At the DFT-LDA level, CsRbAg2Se2 (P4mm) (on the lattice of CsRbNa2Se2) shows a computed direct gap E_g,dir of 0.532 eV.

According to r2SCAN0, Cu2MgO4 (I41/a) has a computed direct gap E_g,dir of 3.013 eV.

At the RS-DDH level, Cu2CaSiS4 (I-42m) (+0.8% uniaxial deformation along [100]) shows a computed direct gap E_g,dir of 3.395 eV.

According to HSE, Ga2Si2O7 (C2/m) has a computed direct gap E_g,dir of 5.740 eV.

At the HSE level, BaMgAsH (P4/nmm) shows a computed direct gap E_g,dir of 2.103 eV, a hole eff. mass (directional harmonic avg.) of 0.601 mₑ, a G_Hill of 26.50 GPa, an E_VRH of 64.63 GPa, an elastic constant C11 of 94.30 GPa and an elastic constant C12 of 12.36 GPa.

According to r²SCAN, SnSrS3 (Pnma) (same cell size and shape as CaSnS3) has a computed direct gap E_g,dir of 1.308 eV.

At the GGA-PBEsol level, YSeF (P4/nmm) shows a computed direct gap E_g,dir of 1.338 eV.

According to mTASK, Tl3NaBr4 (Cmmm) ([010] axis strained by +3%, remaining dimensions unchanged) has a computed direct gap E_g,dir of 4.492 eV.

According to HSE06+D3, SnMgO2 (I4mm) (-0.5% (100) biaxial strain) has a computed direct gap E_g,dir of 3.106 eV.

At the DD-RSH-CAM level, ZnMg3O4 (P4/nmm) shows a computed direct gap E_g,dir of 6.912 eV.

At the PBEsol+U level, HgLi2SiSe4 (I-42m) shows a computed direct gap E_g,dir of 1.355 eV.

At the r²SCAN level, Ca2RbCsSb2 (P4mm) (same cell size and shape as CsRbCa2Bi2) shows a computed direct gap E_g,dir of 2.020 eV.